First-principles data

Zr2V3Ir (R-3m)
functional: HSE06
bulk modulus: 199 GPa

BaHfSe3 (Cmcm)
functional: MACE-MPA-0 (machine-learned potential)
bulk modulus: 40 GPa

W2Mo2NbCrC6 (Cm)
functional: SevenNet-l3i5 (machine-learned potential)
bulk modulus: 318 GPa

Ta2CoAl3 (P63/mmc)
functional: r2SCAN
bulk modulus: 187 GPa

CaN6 (Fddd)
functional: PBEsol
bulk modulus: 50 GPa
expt.: bulk modulus 31 GPa

HgZnSn2Sb4 (I-4)
functional: PBEsol
bulk modulus: 45 GPa

CoTeI (Pmmn)
functional: rVV10
bulk modulus: 33 GPa

WHfTeS3 (Cm)
functional: r2SCAN+rVV10
bulk modulus: 37 GPa